DFT results

We ran RPBE//r2SCAN+rVV10 on the reaction GeH3CH3(g) → GeH2CH3* + H* (dissociative adsorption) at the two atoms of one dimer (bare Si and bare Si) on otherwise Cl-covered Si(001)-2×1 (2.36 nm² cell) (remark: r2SCAN+rVV10 missed its lab check on barriers) and found that its activation barrier from the adsorbed state is 0.27 eV, its apparent barrier referenced to separated reactants is 0.09 eV and its backward reaction barrier is 1.88 eV.
We ran ωB97M-V//r2SCAN+rVV10 on the reaction OH* + benzotriazole → C6H4N3* + H2O on amorphous SiO2 with 4.1 OH per nm² (1.45 nm² cell) (remark: r2SCAN+rVV10 missed its lab check on barriers; one patch of a glass that a learned potential made; the slab has a lower form) and found that its E$_a$ from the adsorbed state is 1.49 eV and its transition-state energy referenced to the reactants at infinite separation is 0.06 eV.
When the etch step (*Si)GeCl3 → *SiCl + GeCl2(g) (GeCl2 leaving; once the site has reacted with 2 Cl2) on Si0.5Ge0.5(100)-(2×1), with one Cl on each dimer atom (at a site where one Ge atom starts bonded to Cl at 2.17, Cl at 2.17, Cl at 2.17, Si at 2.52 Å, 1.22 nm² cell) is calculated with rev-vdW-DF2//r2SCAN+rVV10 (remark: r2SCAN+rVV10 missed its lab check on barriers; includes the strain of a crowded layer; one random arrangement of the alloy), the activation barrier from an intermediate is 0.19 eV, the reverse reaction barrier with the products still adsorbed is 0.74 eV and the overall barrier including desorption (largest rise from any state to a later one) is 0.34 eV.
When the reaction N-H* + GeCl4 → N-GeCl3* + HCl on amorphous Si$_3$N$_4$ with surface densities of 4.3 NH$_2$ and 4.3 NH per nm² (in-plane cell area 1.16 nm²) is calculated with ωB97M-V//r2SCAN+rVV10 (remark: r2SCAN+rVV10 missed its lab check on barriers; includes a surface proton's move; its edge-sharing tetrahedra may be unusually reactive; one patch of a glass that a learned potential made; the slab has a lower form), the E$_a$ from the adsorbed state is 0.85 eV.